Calculated properties

formula & symmetry & case & theory & remark & result \\
\hline
monoclinic HfZrO$_{4}$ (HZO) & Pc & $\mathrm{Ga_{Hf}}$-$\mathrm{Ti_{Hf}}$, an ordered alloy & PBE0 & some electrons of Ga_Hf–Ti_Hf(-4) may be the host's own; the host may rearrange around Ga_Hf–Ti_Hf(-4) & E$_{b}$ for $\mathrm{Ga_{Hf}}^{-2}$ + $\mathrm{Ti_{Hf}}^{-2}$ ⇌ ($\mathrm{Ga_{Hf}}$–$\mathrm{Ti_{Hf}}$)$^{-4}$ (> 0 is attractive) -0.25 eV \\
Sr2PtAl & R3m & - & r2SCAN+rVV10 & - & strain ε of the layer when freed from the bulk 2.2 %; bulk interlayer spacing 8.29 angstrom; shortest distance between atoms in adjacent layers 4.67 angstrom \\
tetragonal CuAlGeS$_{4}$(0 0 1) surface & I-4 & outermost layer 2 S, subsurface CuAl, from the bulk band edges & HSE06 hybrid DFT & - & electron affinity (EA) 3.70 eV \\
rhombohedral Sr$_{5}$Al$_{9}$(10-11) surface & R-3m & outermost layer a half-occupied layer of Sr, subsurface Sr and Al & r2SCAN meta-GGA & - & tensile surface stress τ averaged over in-plane directions 0.5 N/m \\